Simulation summary

Cu2ZnSiSeS3 (Cm), (110) facet, against: water by HSE06, as a correction to r2SCAN+rVV10 (remark: from the mean of two faces 0.3 eV apart) -> IP_HSE06 5.70 eV, HSE06 electron affinity 3.38 eV
Na2TiP2 (Ibam), (010) facet, atoms: as cut, against: CdTe by HSE06, as a correction to r2SCAN+rVV10 -> IP_HSE06 3.33 eV, HSE06 electron affinity 2.43 eV
Rb2SnO2S (Cmcm), (110) surface by HSE06, as a correction to r2SCAN+rVV10 (remark: about 0.6 eV less on a face of like energy) -> IP_HSE06 4.25 eV, HSE06 electron affinity 0.78 eV
CuV3O8 (C2/m), (110) facet by HSE06, as a correction to r2SCAN+rVV10 (remark: the crystal distorts in a learned potential) -> IP_HSE06 7.89 eV, EA (HSE06, most stable surface) 5.64 eV
ScV3O9 (P21/m), (021) facet by HSE06, as a correction to r2SCAN+rVV10 (remark: about 0.4 eV less on a face of like energy; the crystal distorts in a learned potential) -> IP_HSE06 8.69 eV, EA (HSE06, most stable surface) 6.76 eV
AgMg2GaTe4 (I-42m), (110) facet by HSE06, as a correction to r2SCAN+rVV10 -> IP_HSE06 5.92 eV, EA (HSE06, most stable surface) 3.58 eV
AlSiTe (R-3m), (0001) surface by HSE06, as a correction to r2SCAN+rVV10 -> IP_HSE06 4.79 eV, HSE06 electron affinity 3.33 eV
Rb2CdSnTe4 (I-42m), (110) surface by HSE06, as a correction to r2SCAN+rVV10 (remark: about 2.1 eV more on a face of like energy) -> IP_HSE06 3.57 eV, HSE06 electron affinity 2.09 eV
CuInGeS4 (I-4), (100) facet by HSE06, as a correction to r2SCAN+rVV10 -> IP_HSE06 7.01 eV, EA (HSE06, most stable surface) 4.42 eV
MgZn3Te4 (I-42m), (110) facet by HSE06, as a correction to r2SCAN+rVV10 -> IP_HSE06 5.83 eV, EA (HSE06, most stable surface) 3.38 eV
Ca2Pt3O8 (R-3m), (0001) surface by HSE06, as a correction to r2SCAN+rVV10 -> IP_HSE06 4.01 eV, HSE06 electron affinity 1.09 eV
manganese nitrate (Pa-3), (111) facet by HSE06, as a correction to r2SCAN+rVV10 -> IP_HSE06 8.16 eV, EA (HSE06, most stable surface) 3.86 eV
CaInBr3 (Cmcm), (010) facet by HSE06, as a correction to r2SCAN+rVV10 -> IP_HSE06 6.02 eV, HSE06 electron affinity 2.28 eV
Pb4SnTeS4 (R3m), (0001) surface by HSE06, as a correction to r2SCAN+rVV10 (remark: about 0.3 eV less on a face of like energy) -> IP_HSE06 4.37 eV, HSE06 electron affinity 3.87 eV
silicon monoselenide (Pnma), (210) facet by HSE06, as a correction to r2SCAN+rVV10 (remark: about 0.4 eV less on a face of like energy) -> IP_HSE06 5.11 eV, EA (HSE06, most stable surface) 4.69 eV
rhombohedral bismuth selenide (R-3m), (0001) facet by HSE06, as a correction to r2SCAN+rVV10 -> IP_HSE06 5.79 eV, EA (HSE06, most stable surface) 5.10 eV
CrVO4-type indium phosphate (Cmcm), (112) facet by HSE06, as a correction to r2SCAN+rVV10 -> IP_HSE06 9.21 eV, HSE06 electron affinity 4.68 eV
wolframite-type ScNbO4 (P2/c), (010) surface by HSE06, as a correction to r2SCAN+rVV10 -> IP_HSE06 8.09 eV, HSE06 electron affinity 2.96 eV
Ga4Sb3As (P-43m), (110) surface by HSE06, as a correction to r2SCAN+rVV10 -> IP_HSE06 4.82 eV, EA (HSE06, most stable surface) 4.30 eV
BGGSe (P1), (010) facet by HSE06, as a correction to r2SCAN+rVV10 (remark: from the mean of two faces 1.1 eV apart) -> IP_HSE06 6.29 eV, HSE06 electron affinity 3.51 eV
InAl2P3 (Cc), (010) facet by HSE06, as a correction to r2SCAN+rVV10 -> IP_HSE06 5.97 eV, EA (HSE06, most stable surface) 3.71 eV
silver zinc tin sulfide (I-42m), (102) facet, against: GaAs by HSE06, as a correction to r2SCAN+rVV10 -> IP_HSE06 6.34 eV, HSE06 electron affinity 4.98 eV
Cu2InGaTe4 (I-4), (110) facet by HSE06, as a correction to r2SCAN+rVV10 -> IP_HSE06 5.16 eV, EA (HSE06, most stable surface) 3.94 eV
Bi8Se3S9 (P-1), (001) facet, atoms: as cut by HSE06, as a correction to r2SCAN+rVV10 -> IP_HSE06 5.76 eV, HSE06 electron affinity 4.13 eV